First-principles data

[BLYP] Pb₄In₂CuAu (P3m1), lattice parameters set to AuCuIn₂Sn₄ values (remark: doubtful): density of states within about 0.2 eV of the Fermi level = 0.374 states/eV per atom
[r2SCAN-L] MnTeS₂ (R3̄m), +1% isotropic strain within the (0001) plane: density of states within about 0.2 eV of the Fermi level = 0.748 states/eV per atom, mean Fermi velocity = 3.576 10⁵ m/s, spin polarisation near the Fermi level = -41.77 %, largest spin moment on one atom = 2.149 μB